{"formula": "a-InGaZnO4 (cooling rate 270 K/ps)", "case": "O atom (neighbours Ga at 1.81 Å (which has 4 O), In at 2.09 Å (6 O), In at 2.14 Å (6 O)), undefected host, quenched structure no. 6, broadening width 1 eV, energies corrected to reproduce the experimental peak in ZnO", "xc": "r2SCAN with half a core hole", "remark": "such values missed their lab check; a learned potential made the glass", "O K-edge absorption onset at a cross section of 0.25 Mb [eV]": 532.19, "intensity-weighted mean energy of the O K-edge absorption (528–548 eV) [eV]": 538.76, "1st peak energy in O K-XANES (of 2 peaks) [eV]": 534.7, "O K-edge absorption peak energy (2nd of 2 peaks) [eV]": 539.3}